DFT results

r2SCAN+U gives MgV3O(PO4)3 (space group P2_1/m) an electron mass (along a) of 38 m_e.

r2SCAN+rVV10 predicts that AgCu(NH3)4(SCN)3 (space group C2/m) has a distance to the next valence band of its spin of 0.15 eV.

r2SCAN+rVV10 gives C20H20Br2CuN4O4 (space group P-1) a field gradient Vzz (Cu) of -5.52 ×10²¹ V/m², a field gradient's asymmetry (Cu) of 0.22, a quadrupole coupling size (Cu) of 29.3 MHz, a highest NQR line (Cu) of 14.8 MHz, a field gradient Vzz (Br) of 25.7 ×10²¹ V/m² and a field gradient's asymmetry (Br) of 0.31.

DFT (r2SCAN) predicts that Ca2CrPt7P3 (space group I-4m2) has a nearest neighbours (Pt–P) of 2.28 Å, a nearest neighbours (Cr–Pt) of 2.81 Å, a nearest neighbours (Pt–Pt) of 2.81 Å and a nearest neighbours (Ca–P) of 3.03 Å.

r2SCAN+U+rVV10 gives TlSrFe2Br8 (space group P1) a hole mass (at 5° from [1−10]) of 5.7 m_e and a hole mass (at 7° from [110]) of 20 m_e.

r2SCAN+rVV10 gives NaTlSr2Br6 (space group R3) a formation energy of -1.95 eV per atom.

r2SCAN+U gives Sr3CrTa2O9 (space group P-3m1) (remark: metallic, and in good metals electrons carry most of the heat) a bulk over shear modulus of 1.78, a longitudinal sound speed of 6.71 km/s, a transverse sound speed of 3.80 km/s, a mean sound speed of 4.23 km/s, a Debye temperature of 542 K and a minimum lattice thermal conductivity of 1.5 W/(m K).

DFT (r2SCAN) predicts that Y3Au4Sn4 (space group Immm) has a colour CIELAB (L*) of 77, a colour CIELAB (a*) of 2, a colour CIELAB (b*) of -1 and a colour CIELAB (C*) of 2.